DFT results

We ran DFT-r2SCAN on orthorhombic ZrMoHfCN2 (Cmcm) (at 8 GPa) and found that its computed E_gap is 0.0 eV.